With r2SCAN, we obtain for Sr4RhAu [P4/mmm] a Sr 4d PDOS at EF (states/eV/Sr atom) of 0.18, a Rh 4d PDOS at EF (states/eV/Rh atom) of 0.083 and an Au 5d PDOS at EF (states/eV/Au atom) of 0.008.
With r2SCAN+rVV10, we obtain for Sr2MgIr [R3m] a Sr 4d PDOS at EF (states/eV/Sr atom) of 0.59 and an Ir 5d PDOS at EF (states/eV/Ir atom) of 0.38.
With r2SCAN, we obtain for Ag2Ga10Sn [Fmmm] an Ag 4d PDOS at EF (states/eV/Ag atom) of 0.055, a Ga 4s PDOS at EF (states/eV/Ga atom) of 0.094, a Ga 4p PDOS at EF (states/eV/Ga atom) of 0.25, a Sn 5s PDOS at EF (states/eV/Sn atom) of 0.081 and a Sn 5p PDOS at EF (states/eV/Sn atom) of 0.54.
Calculations on MgMnPt4Al2 [R-3m] with r2SCAN yield a Mn 3d PDOS at EF (states/eV/Mn atom) of 0.29, a Pt 5d PDOS at EF (states/eV/Pt atom) of 0.35 and an Al 3p PDOS at EF (states/eV/Al atom) of 0.37.